Calculated properties

YBiTeS2 in R3m, rhombohedral / r2SCAN+rVV10 / mean atomic volume: 28.0 A^3/atom
NbBeBO in Cm, monoclinic / DFT (PBE) / theoretical density: 5.14 g cm⁻³ / ΔE vs. competing phases: 486 meV/atom / cohesive energy per atom: 6.30 eV atom⁻¹ / density of states at the Fermi energy: 0.20 per eV per atom